Simulation summary

gaseous Ru(CO)3(NCMe) (name: (acetonitrile)tricarbonylruthenium) was studied in B2GP-PLYP-D3(BJ)//ωB97X-D3(BJ) (remark: not checked against measurements; an electronic state is unsure), where its vertical electron affinity (VEA) equals 0.31 eV.

Within B2GP-PLYP-D3(BJ)//ωB97X-D3(BJ), gaseous TiI4 (name: titanium tetraiodide) (remark: not checked against measurements; probably a little low, as the bonds to iodine come out too short) is found to have a vertical electron affinity (VEA) of 2.05 eV and an E(neutral) − E(anion) at the anion's equilibrium geometry of 2.55 eV.

Within CCSD(T)//ωB97X-D3(BJ), gaseous Mn(EtCp) (name: (ethylcyclopentadienyl)manganese) (remark: not checked against measurements) is found to have a vertical electron affinity (VEA) of 0.54 eV, an EA_adiab of 0.65 eV and an E(neutral) − E(anion) at the anion's equilibrium geometry of 1.33 eV.

Within PBE0-D3(BJ)//ωB97X-D3(BJ), gaseous VO2Cl (name: chlorodioxovanadium) (remark: not checked against measurements) is found to have a vertical electron affinity (VEA) of 2.74 eV and an EA_adiab of 3.09 eV.